Simulation summary

Compound & System & Functional & Remark & Result \\
\hline
acid dissociation [Zr(C$_2$H$_3$O$_2$)$_2$(OH)$_2$(H$_2$O)] ⇌ [Zr(C$_2$H$_3$O$_2$)$_2$(OH)$_3$]⁻ + H⁺ in water & ligand, in any protonation state: acetate & r2SCAN-D4/SMD//B3LYP-D4 with no outer waters and a literature proton hydration energy & the same calculation in ωB97M-V/SMD missed its lab check; the method's mean absolute error on like measurements is 4.0 log units & −log K$_a$ at 25 °C 5.8 \\
(2×1) Si$_{0.5}$Ge$_{0.5}$(100) with one hydrogen atom chemisorbed on each atom of the surface dimers & etch step (*Ge)(*Si)Si(OH)2 + H2O(g) + H2O(g) → (*Ge)Si(OH)3 + *SiH + H2O(g) (H2O breaking the Si-Si back bond, with a second H2O as the proton's relay; once the site has reacted with 1 H2O), at the Si whose 2.36 Å bond ruptures, initially bound to O at 1.64 and 1.65 Å, Si at 2.36 Å and Ge at 2.41 Å, lateral cell area 1.22 nm² & HSE06-D3(BJ)//r2SCAN+rVV10 & not checked against measurements; one random arrangement of the alloy & co-adsorption energy of the two reactant molecules (negative if bound) -1.00 eV; ΔE$_r$ for the most favorable site identified (isolated reactants → isolated products) -0.79 eV \\
subsurface N interstitial at the Ru(10$\bar{1}$5) stepped surface & 10 N adatoms per cell (9.9 nm⁻²), the most weakly bound one moved to its preferred site between 2.15 and 4.3 Å deep while the rest remain adsorbed & rev-vdW-DF2 & - & N vibrational frequency (lowest of three modes, frozen lattice) 451 cm-1; median of the three nitrogen vibration frequencies in the rigid-lattice approximation 489 cm-1; vibrational wavenumber of N in the frozen host (highest of its three modes) 528 cm-1 \\
phosphorus in place of an ruthenium atom in amorphous Ru$_{46}$W$_{28}$N$_{26}$ & site average & RPBE on r2SCAN geometries & not checked against measurements; a learned potential made the glass; only 1 site gave a value; sites were chosen for an easy hop of the host's atom & E$_m$ (hop into adjacent Ru vacancy) 0.60 eV \\